{"compound": "absorbed moisture (a single H2O, molecular or as two -OH groups) in amorphous indium-gallium-zinc oxide with a metal atom ratio of 2:1:3", "system": "mean over sites next to voids", "method": "HSE06", "remark": "a learned potential made the glass; not checked against measurements, and a related check on crystals missed", "energy as two hydroxyls less that as the whole molecule [eV]": -0.85}
{"compound": "elementary step Ti(HI)(NH)I3* → Ti(NH)I3* + HI* on TiN(100) with mixed N/Ti termination", "method": "harmonic transition-state theory on optB88-vdW//rev-vdW-DF2", "remark": "the same calculation in rev-vdW-DF2 missed its lab check on barriers; the barrier may be far too high, as the path may not begin at the reactant's lowest pose; only an estimate, as no saddle converged", "log10 of the forward rate constant in s⁻¹ (200 °C)": 3.3, "log10 of the forward rate constant in s⁻¹ (300 °C)": 4.8, "log10 of the forward rate constant in s⁻¹ (400 °C)": 5.8, "log10 of the backward rate constant in s⁻¹ (300 °C, per site at unit coverages)": 3.5}